| Crystal | Space group | System | Theory | Result |
|---|---|---|---|---|
| Sc3PtIn2 | P-3m1 | (10-12) surface | r2SCAN meta-GGA | surface energy per unit area 0.85 J/m^2 |
| Mg$_{5}$PbPt$_{6}$ | P4/nmm | - | r2SCAN meta-GGA | calculated energy band gap 0.00 eV |
| CaHf$_{3}$Te$_{3}$Y$_{2}$ | I4/mmm | - | r2SCAN meta-GGA | net magnetic moment μ 0.00 Bohr magnetons per atom |
| ordered Pb$_{2}$Zr$_{0.5}$Ti$_{0.5}$O$_{6}$ | Cmmm | - | DD-RSH-CAM with spin-orbit coupling | calculated energy band gap 2.99 eV |
| C$_{7}$Ti$_{3}$W$_{4}$ | P6$_{3}$/mmc | - | r2SCAN meta-GGA | calculated energy band gap 0.00 eV |
| Al$_{5}$BeCs$_{2}$Ge$_{2}$Ir$_{8}$ | I4/mmm | - | r²SCAN+rVV10 | bulk modulus K 61 GPa |
| (001) RuSc$_{2}$ surface | I4/mmm | - | r2SCAN meta-GGA | surface energy per unit area 0.85 J/m^2 |
| NiAg6Al2 | I4/mmm | - | r2SCAN meta-GGA | formation energy -0.17 eV per atom |